{"formula": "hydrogen interstitial close to the amorphous HfO2/amorphous In3GaZn2O8 interface", "case": "3.6 Å deep in the amorphous In3GaZn2O8 measured from interface #2, number of bonds: 1 to O for charge +1 e, 1 to Ga and 1 to In for charge -1 e", "xc": "HSE06", "remark": "one site in one model; one charge is only metastable; its depth differs with its charge; this method missed its lab check; includes rebonding", "mass-weighted structural difference between the equilibrium geometries in charge states +1 and -1 [amu^½ Å]": 10.9}
{"formula": "w-Al0.75Sc0.25N:(Ti,C) with Ti substituting 8.33% of cations and C substituting 8.33% of anions", "case": "fully relaxed, single Al32Sc12Ti4C4N44 SQS", "xc": "r²SCAN+rVV10", "remark": "this method missed its lab check", "ε∞,⊥": 5.37, "ion-clamped dielectric constant parallel to c": 5.80}
{"formula": "pristine tungsten (100) surface", "case": "one impact of a neutral 15 eV He atom, incidence: normal, impact parameters: 0.81 Å (first-layer W) and 1.67 Å (W, 1.5 Å deep), slab temperature: 0 K, depth origin: topmost host atom, positive downward", "xc": "r²SCAN molecular dynamics", "remark": "one trajectory, not a mean", "potential energy gained by the system at time 0.5 fs [eV]": 0.02, "potential energy gained by the system at time 2.9 fs [eV]": 0.08, "potential energy gained by the system at time 5.3 fs [eV]": 0.23, "potential energy gained by the system at time 7.8 fs [eV]": 1.15, "potential energy gained by the system at time 10.6 fs [eV]": 8.79, "potential energy gained by the system at time 11.1 fs [eV]": 9.34}
{"formula": "Si(100)-(2×1), with one OH and one H on each dimer, and every OH on the same side of the row", "case": "reaction O-H* + SiH2(NEt2)2 → O-SiH2(NEt2)* + HNEt2 (first ligand exchange), 1.18 nm² cell", "xc": "rev-vdW-DF2//r²SCAN+rVV10", "remark": "r2SCAN+rVV10 missed its lab check on barriers", "energetic span δE, max(Ej − Ei) with state j after state i, desorption included [eV]": 0.46}
{"formula": "freestanding (001)-oriented ZrO2 thin film 6 cation layers thick, cut from the ferroelectric orthorhombic Pca2_1 phase", "case": "spontaneous polarization along c, positive termination gains 1 F⁻ and negative termination gains 1 H⁺, both per 27 Å²", "xc": "r²SCAN+rVV10", "remark": "not checked against measurements", "specific surface energy (mean of both faces, relative to the crystal and free HF at 0 K) [J/m²]": 1.32, "formation energy relative to monoclinic P21/c bulk and gas-phase HF at 0 K [meV per cation]": 401.5, "bulk energy difference ΔE, parent phase minus monoclinic (P21/c) phase [meV per cation]": 34.8}
{"formula": "gaseous MgCl(NHtBu)", "case": "name: (tert-butylamido)chloromagnesium", "xc": "ωB97M-V without VV10//ωB97X-D3(BJ)", "remark": "not checked against measurements", "mean static electronic polarisability [Å^3]": 14.2}
{"formula": "O2 on a Ge(100)-(2×1) slab whose dimer atoms each carry one H", "case": "not dissociated, surface concentration 0.78E14 cm-2", "xc": "r²SCAN+rVV10", "remark": "at best metastable, as a reacted form is lower in r2SCAN+rVV10; a bond of the surface opens", "surface deformation energy [eV]": 2.17, "deformation energy of the adsorbate [eV]": 1.60, "adsorbate-surface interaction energy E_int at the adsorbed geometry [eV]": -4.86, "nonlocal correlation contribution to the adsorption energy (dispersion) [eV]": -0.13, "zero-point vibrational energy difference upon adsorption [eV]": 0.06, "highest harmonic wavenumber of the adsorbate [cm^-1]": 844}
{"formula": "methylated amorphous SiO2 as a model for SiOCH, with 2.8 Si–CH3 nm⁻² and 1.4 OH nm⁻²", "case": "reaction O-H* + Ru(cymene)(chd) → O-Ru(chd)(cymene·H)* (Ru(cymene)(chd) = (1,3-cyclohexadiene)(p-cymene)ruthenium) at a full inhibitor layer of acetic acid (bound by AcOH + OH* → C2H3O2* + H2O; 0.7 per nm²), in-plane cell area 1.45 nm², pressure of the gas 10 Pa", "xc": "transition-state theory on ωB97M-V//r²SCAN+rVV10", "remark": "not checked against measurements; an unconfirmed saddle; one patch of a glass that a learned potential made; the slab may have a lower form; with estimated vibrations", "decadic logarithm of the rate coefficient in s⁻¹ for reaction out of the adsorbed state at 250 °C": -12.9}
{"formula": "Ta at the Σ5 (210)[001] symmetric tilt grain boundary in fcc Rh", "case": "substituting for Rh 2.8 Å from the boundary plane, one solute atom per 0.81 nm²", "xc": "r²SCAN", "remark": "this method missed its lab check", "E_seg relative to a substitutional site in bulk Rh (negative if bound) [eV]": -0.10}
{"formula": "dissociation of adsorbed CHC(O)CHCC(C)CC into adsorbed CCC(C)CCHC(C)O and H on Ru(10-11)", "xc": "harmonic transition-state theory on rev-vdW-DF2", "remark": "this method missed its lab check on barriers", "log10 of the forward rate coefficient in s⁻¹ at 200 °C": 8.8, "log10 of the forward rate coefficient in s⁻¹ at 300 °C": 9.8, "log10 of the forward rate coefficient in s⁻¹ at 400 °C": 10.5, "log10 of the site-normalized backward rate constant in s⁻¹ at unit coverages, 300 °C": 6.1}
{"formula": "a-HfO2 with an OH site density of 6.7 sites/nm²", "case": "reaction [C5H7O2]* + HfCp(NMe2)3 → NMe2* + [C5H7O2]Hf(C5H5)(NMe2)2* (HfCp(NMe2)3 = (cyclopentadienyl)tris(dimethylamido)hafnium) at a full inhibitor layer of acetylacetone (enol) (bound by Hacac + OH* → C5H7O2* + H2O; 3.3 per nm²), less one molecule per cell,, in-plane cell area 1.19 nm², pressure of the gas 10 Pa", "xc": "transition-state theory on optB88-vdW//r²SCAN+rVV10", "remark": "not checked against measurements; a higher saddle may lie on the way; from a constrained structure, not a true saddle; one patch of a glass that a learned potential made; other bonds change too; with estimated vibrations", "base-10 logarithm of the per-site net rate in s⁻¹ at 150 °C, assuming no competing reactions": -25.1, "base-10 logarithm of the per-site net rate in s⁻¹ at 250 °C, assuming no competing reactions": -21.2, "base-10 logarithm of the per-site net rate in s⁻¹ at 350 °C, assuming no competing reactions": -18.6}
{"formula": "amorphous multicomponent oxide with In, Ga and Zn cations in a mole ratio of 2:1:2", "case": "Ga atom (neighbours O at 1.88, 1.88 and 1.90 Å; H at 1.57 Å; nearest metal In at 2.98 Å; 1.57 Å from the defect) at an O vacancy holding one H (charge +1; as H on metal; the missing O was bonded to 3 In and 1 Ga; nearest metals Ga at 1.8 Å, In at 2.4 Å, In at 2.5 Å, In at 2.5 Å and Ga at 3.6 Å)", "xc": "r²SCAN ΔSCF", "remark": "not checked against measurements; a learned potential made the glass; without the cell's charged background, about 0.2 eV higher per unit of positive charge", "Ga 2p XPS binding energy shift vs. the mean over Ga atoms in the defect-free film [eV]": 0.33}